Simulation summary

We ran PET-MAD-S 1.6 (machine-learned potential) on Ti4SeS (P-6m2) and found that its bulk modulus is 122 GPa.
We ran rVV10 on NbZrSnSe6 (R3) and found that its bulk modulus is 32 GPa.
When tetragonal AgNiMg2 (No. 123) is calculated with GGA-PBEsol, the bulk modulus is 83 GPa.
When tetragonal SrLiSb (No. 129) is calculated with GGA-PBEsol, the bulk modulus is 36 GPa.
When rhombohedral PbGe2Si2 (No. 160) is calculated with GGA-PBEsol, the bulk modulus is 60 GPa.
When trigonal Ag2NaRbSe2 (No. 164) is calculated with PET-OMAD-S (machine-learned potential), the bulk modulus is 33 GPa.
When tetragonal Zn4Sc3Y (No. 123) is calculated with GGA-PBEsol, the bulk modulus is 79 GPa.
When tetragonal Ir5RuCr2 (No. 139) is calculated with PET-OMat-S (machine-learned potential), the bulk modulus is 294 GPa.
We ran rVV10 on monoclinic Ge4F4I3Br (No. 8) and found that its bulk modulus is 17 GPa.
When orthorhombic Cu4TiMg (No. 65) is calculated with PET-OMAD-S (machine-learned potential), the bulk modulus is 119 GPa.
When trigonal CuAuY2Ge2 (No. 156) is calculated with GGA-PBEsol, the bulk modulus is 102 GPa.
When rhombohedral Mg5HgS4Te2 (No. 146) is calculated with GGA-PBEsol, the bulk modulus is 46 GPa.